Calculated properties

Calculations on wurtzite AlN co-doped with Mg (16.7% of cation sites) and Hf (16.7% of cation sites) ((0001) film, -2% epitaxial strain, one Al32Mg8Hf8N48 SQS supercell, single-domain state) with LDA (remark: not checked against measurements) yield a piezoelectric coefficient e33 of 1.94 C/m², a piezoelectric coefficient e31 of -0.76 C/m², a piezoelectric coefficient e15 of -0.48 C/m² and a substrate-clamped piezoelectric coefficient (e31,f) of -1.67 C/m².
With r²SCAN, we obtain for wurtzite Al0.83Sc0.17N doped with 16.7% Y on the cation sites (cell and ions relaxed to zero stress, single Al32Sc8Y8N48 SQS cell) (remark: the same calculation in r2SCAN+rVV10 missed its lab check) a high-frequency relative permittivity ε_∞ perpendicular to c of 5.07 and an ε_∞ parallel to c of 5.20.
Calculations on the gas-phase reaction SiI3OCH(CH2N(CH3)2)(CH3) → SiI3OCH(CH2NCH3)(CH3) + CH3 with ωB97M-V//PBE0-D3(BJ) (remark: not checked against measurements; a species has a lower, rearranged form) yield a Δ_rH(298 K) of 311.6 kJ/mol.
With r2SCAN+rVV10, we obtain for polar orthorhombic ZrO2 (space group 29) with a cation-site Te fraction of 6.25% (at zero stress, one Zr30Te2O64 SQS realization, spatially uniform switching, roles of polar and spacer layers exchanged) (remark: not checked against measurements) a total energy change on polarization reversal with the dopant configuration frozen of 0.0 meV per formula unit and a c-axis spontaneous polarization, half the polarization change on switching of 49.5 μC/cm².
Calculations on polar orthorhombic (Pca21) HfO2 ((111) film at -1% biaxial strain) with r2SCAN+rVV10 (remark: not checked against measurements) yield a lattice constant a of 5.207 Å, a cell parameter b of 4.999 Å and a cell parameter c of 5.027 Å.
Calculations on an O vacancy in an W(110)/amorphous HfO2/W(110) stack with 6.2 more O per nm² (in a-HfO2, 5.7 Å from the outermost atomic plane of the electrode at interface 1, coordinated by 4 Hf, 8.8×10¹³ cm⁻²) with HSE (remark: one site in one model; includes another atom's leaving its site; includes a wider rearrangement of the stack; not checked against measurements) yield a formation energy with the electron reservoir at the electrode Fermi level and O2 molecules as the atomic reservoir of 4.07 eV, an oxygen scavenging energy of this site, with the O ending as an interstitial in the electrode interior (negative = favorable) of 4.65 eV and an energy to move O from this site to the nearer interface (negative if favorable) of 0.33 eV.
Calculations on gaseous BClBr2⁻ (doublet, anion of: dibromochloroborane) with ωB97X-D3(BJ) yield a Hirshfeld charge of the boron atom of -0.15 e, a Hirshfeld charge of the chlorine atom of -0.26 e, a Hirshfeld atomic charge of each Br of -0.29 e, a Hirshfeld spin population ρ_spin(B) of 0.66, a Hirshfeld spin population ρ_spin(Cl) of 0.11 and a Hirshfeld spin density on each bromine atom of 0.11.
With transition-state theory on ωB97M-V//r2SCAN+rVV10, we obtain for the reaction O-[C5H13O2Si]* + HfCp2Me2 → O-Hf(C5H5)2Me* + [C5H13O2Si]Me (HfCp2Me2 = bis(cyclopentadienyl)dimethylhafnium) at a full inhibitor layer of trimethoxy(propyl)silane (bound by Si(nPr)(OMe)3 + H* → SiC5H13O2* + CH4O; 2.8 per nm²), less one molecule per cell, on amorphous SiO2 with 4.1 OH per nm² (1.45 nm² cell, gas at 10 Pa) (remark: not checked against measurements; a higher saddle may lie on the way; from a constrained structure, not a true saddle; one patch of a glass that a learned potential made; the slab has a lower form; with estimated vibrations) a log10 of the forward rate constant from the adsorbed state (s⁻¹) at 250 °C of -10.8.
Calculations on NH3 adsorbed on β-Si3N4(0001) with 6.0 OH and 6.0 NH per nm² (coverage 0.67 per nm², intact) with r2SCAN+rVV10 (remark: the surface is metastable, as it has a lower form) yield a min. d(H···N), H-bond with surface O-H as the donor of 1.65 Å and a largest N-H bond length change upon adsorption of 0.003 Å.
Calculations on H interstitial near the amorphous SiO2/amorphous InGaZnO4 interface (on the a-SiO2 side, 0.6 Å from interface 2, bonds: 1 O at charge +1, 1 In and 1 Zn at charge -1) with HSE (remark: one site in one model; one charge is only metastable; includes a wider rearrangement of the stack; its depth differs with its charge; this method missed its lab check; includes rebonding) yield a ΔQ = (Σ m_i ΔR_i²)^½ between charge states +1 and -1 of 21.5 amu^½ Å.
With r²SCAN, we obtain for substitutional Pt on the Ta site at a stacking fault on the (0001) plane in tantalum silicide TaSi2 (P6_222) (fault vector 1/6[2-1-10]) (remark: not checked against measurements) a segregation energy at the site closest to the fault plane (negative = bound) of 0.187 eV, an E_seg at the most stable site near the fault, negative for binding of -0.490 eV and a Δγ per 1% of sites (dilute random solution estimate) of -4.1 mJ/m².
With LAK on r2SCAN geometries, we obtain for Ga-doped Ge (Fd-3m, 3.12 at.% substitutional Ga, 1.4×10²¹ cm⁻³) (periodic dopants in charge state q = 0, undoped lattice parameters from r2SCAN, w/o SOC, CB edge taken as E_c(L)) (remark: the same calculation in HSE06 missed its lab check) a shift of the absorption edge to higher energy of 0.820 eV, a m*_opt (holes) of 0.325 m₀ and a bare plasma frequency ω_p of 2.41 eV.
Calculations on Si on Zr's site in monoclinic ZrO2 (P21/c) (charge +1, spin 1/2, about C1 symmetry, nucleus: Si with 4 O at 1.62 to 1.70 Å, part of the defect, 3.35 Å from the atom with the most spin) with PBEsol on HSE06 geometries (remark: the isotropic part lacks core polarization) yield a Si-29 contact hyperfine constant of 1.25 MHz and a ²⁹Si dipolar hyperfine coupling T (A∥ = a_iso + 2T) of -0.35 MHz.
Calculations on AlH3* → AlH2* + H* on Al/Co-terminated CoAl(110) with harmonic transition-state theory on optB88-vdW//rev-vdW-DF2 (remark: the same calculation in rev-vdW-DF2 missed its lab check on barriers) yield a 200 °C forward rate constant, log10(k/s⁻¹) of 13.0, a 300 °C forward rate constant, log10(k/s⁻¹) of 13.1, a 400 °C forward rate constant, log10(k/s⁻¹) of 13.1, a log10 of the backward rate constant in site⁻¹ s⁻¹ at 300 °C and unit coverages of 11.9 and a log10 of the reaction probability per gas-surface collision at 300 °C of 0.0.
With RPBE//rev-vdW-DF2, we obtain for the elementary step Mo(acac)2* → Mo(CH3C(O)CC(CH3)O)(acac)* + H* over Mo(110) (acac: acetylacetonate) an E_a from the adsorbed reactant of 1.02 eV.
With HSE, we obtain for Hf substituting for Cu (HfCu) in cuprite (Cu2O) (remark: this charge state isn't settled) a distance between Hf and its nearest neighbor O in the +3 charge state of 1.99 Å, an off-center displacement of Hf (charge state +3) of 1.28 Å, a distance between Hf and its nearest neighbor O in the +1 charge state of 1.97 Å and an off-center displacement of Hf (charge state +1) of 1.62 Å.
Calculations on gaseous SiCl4(NHMe2)⁻ (doublet, anion of: tetrachloro(dimethylamine)silicon) with ωB97X-D3(BJ) yield a zero-point vibrational energy (ZPVE) of 2.753 eV.
With scalar-relativistic r2SCAN, we obtain for the isolated neutral C–V diatomic system (lowest state found, V(r)/(Z_1Z_2e²/4πε_0r)) (remark: not checked against measurements) a φ(r = 0.35 Å) of 0.151, a φ(r = 0.4 Å) of 0.124, a φ(r = 0.45 Å) of 0.104 and a φ(r = 0.5 Å) of 0.0862.
With r2SCAN on HSE06 geometries, we obtain for the vacancy–Hf complex (VIn–HfIn) in indium gallium zinc oxide InGaZnO4 (P2/m) (Ga and Zn ordered in rows, charge -1, spin 1/2, on the In site with 6 O at a mean 2.19 Å and the In site with 6 O at a mean 2.19 Å, about C1 symmetry, nucleus: Ga with 5 O at 1.87 to 2.17 Å, 4.8 Å from the atom with the most spin) a nuclear quadrupole coupling constant (NQCC) of gallium-69 of 8.06 MHz and a Voronoi atomic spin population ρ of 0.000 electrons.
With r2SCAN+rVV10, we obtain for the band of the O-H stretch of OH bonded to Ge (2 modes per cell) at the reacting site before the step O-H* + Hf(NMe2)4 → O-Hf(NMe2)3* + HNMe2 on Ge(100)-(2×1), with one OH and one H on each dimer, and every OH on the same side of the row (1.3 nm² cell) (remark: not checked against measurements; this method's intensities are noisy on Si and Ge, and weak ones by twofold or more) an out-of-plane IR intensity per cell of 43 km/mol.
Calculations on the gas-phase reaction NbOBr3 → NbOBr2 + Br with a collision-limit estimate on ωB97M(2)//PBE0-D3(BJ) (remark: not checked against measurements) yield a log10(k∞,max/s⁻¹) at 200 °C of -23.3, a log10(k∞,max/s⁻¹) at 300 °C of -16.2 and a log10(k∞,max/s⁻¹) at 400 °C of -11.2.
Calculations on an O atom (bonded to 3 In and 1 Zn; to 3 In without the defect; 3.58 Å from the defect) at interstitial H (charge -1; as H on metal; nearest metals Zn at 1.7 Å, In at 1.9 Å, In at 2.9 Å, Zn at 3.1 Å and In at 3.5 Å) in amorphous In-Ga-Zn oxide (In:Ga:Zn = 5:1:3) with HSE06 on r2SCAN geometries (remark: such values missed their lab check; a learned potential made the glass; usually not the lowest form at this charge; includes a lasting rearrangement of the glass) yield a ¹⁷O quadrupolar coupling constant C_Q of 3.81 MHz.
With transition-state theory on ωB97M-V//PBE0-D3(BJ), we obtain for the gas-phase reaction Te(OMe)2 + H2O → Te(OH)(OMe) + MeOH (remark: not checked against measurements; the barrier from the reactants' complex may be much higher) a base-10 logarithm of the per-molecule reaction rate in s⁻¹ at 200 °C and p(co-reactant) = 100 Pa of -3.8, a base-10 logarithm of the per-molecule reaction rate in s⁻¹ at 300 °C and p(co-reactant) = 100 Pa of -2.7 and a base-10 logarithm of the per-molecule reaction rate in s⁻¹ at 400 °C and p(co-reactant) = 100 Pa of -2.0.
Calculations on the aqueous-phase H3O⁺-promoted hydrolysis of the P–O linkage in PH(O)(OCH2CH3)-OCH2CH3 (3 added explicit waters, c(etchant) = 1 mol/L, along the associative path) with LC-ωPBE-D3(BJ)/SMD//B3LYP-D4 (remark: this method missed its lab check; probably too high, as the hydronium must stay beside the bond) yield a free energy of the pre-reaction complex with respect to the isolated reactants at 25 °C of 23.0 kJ/mol, an activation free energy from the separated reactants to the first transition state (P–O bond formation) at 25 °C of 125.6 kJ/mol, a free-energy difference at 25 °C (first intermediate, an adduct, minus separated reactants) of 97.8 kJ/mol, a ΔG of TS2 vs. separated reactants (H transfer, 25 °C) of 100.0 kJ/mol and a relative free energy at 25 °C of the adduct formed as the second intermediate, with the sum of the isolated reactants set to zero of 101.8 kJ/mol.
With r²SCAN, we obtain for an O atom (bonded to 4 In; 3.70 Å from the defect) at interstitial H (charge +1; as a hydroxyl; nearest metals In at 2.6 Å, In at 2.6 Å, In at 2.9 Å, In at 3.0 Å and In at 3.2 Å) in amorphous In2O3 (remark: such values missed their lab check; a learned potential made the glass) a ¹⁷O quadrupolar coupling constant C_Q of 2.60 MHz and an asymmetry η_Q of the quadrupole coupling tensor of 0.36.
Calculations on c-C5H5(a) → c-[CCHCHCHCH](a) + H(a) on Rh(111) with harmonic transition-state theory on optB88-vdW//rev-vdW-DF2 (remark: the same calculation in rev-vdW-DF2 missed its lab check on barriers) yield a 200 °C forward rate constant, log10(k/s⁻¹) of 2.3, a 300 °C forward rate constant, log10(k/s⁻¹) of 4.2, a 400 °C forward rate constant, log10(k/s⁻¹) of 5.6 and a log10 of the backward rate constant in site⁻¹ s⁻¹ at 300 °C and unit coverages of 9.4.
Calculations on the step in which adsorbed C2H5 and adsorbed O react to give adsorbed CH3CH and adsorbed OH on Ru(10-11) with rev-vdW-DF2 (remark: not checked against measurements) yield a ΔE_rxn (species adsorbed separately) of 0.09 eV.
With optB88-vdW//rev-vdW-DF2, we obtain for the reaction CH3CCH2* → CH3CCH* + H* on Ni/Si-terminated NiSi(111) (remark: not checked against measurements) a ΔE_rxn (species adsorbed separately) of 0.17 eV.
Calculations on dissociative ionization of gaseous GeCl2(NH3) into GeCl(NH3) + Cl⁺ + 2 e⁻ by electron impact with ωB97M-V//ωB97X-D3(BJ) (remark: not checked against measurements) yield a thermodynamic threshold energy at 0 K of 17.17 eV.
Calculations on the reaction 1/2 [IrCl3]2(g) + 3/2 SiH4(g) → Ir(s) + 3/2 SiCl2(g) + 3 H2(g) with RPBE//rev-vdW-DF2 (remark: this method missed its lab check, putting depositions too far uphill) yield a ZPE-uncorrected reaction energy (electronic energies only) of -1.95 eV, a Gibbs free energy of reaction at 200 °C and 1 bar partial pressure of each gas of -3.66 eV, a Gibbs free energy of reaction at 300 °C and 1 bar partial pressure of each gas of -3.98 eV and a Gibbs free energy of reaction at 400 °C and 1 bar partial pressure of each gas of -4.30 eV.
With HSE, we obtain for ZnO in the wurtzite structure with 2.08% of its O atoms removed without charge compensation (supercell of Zn48O47, σ_ij = 0 for all components) (remark: not checked against measurements) a piezoelectric coupling coefficient k_t^2 of 6.2 %.
With r2SCAN-D4/SMD//B3LYP-D4 with 12 explicit outer waters, we obtain for the formation of the neutral aqueous complex [CeF4(H2O)4] from [CeF3(H2O)5]⁺ and F⁻ with release of H2O (remark: the same calculation in ωB97M-V/SMD missed its lab check; the method's mean absolute error on like measurements is 1.9 log units) a log10 of the association constant at 25 °C of 4.5.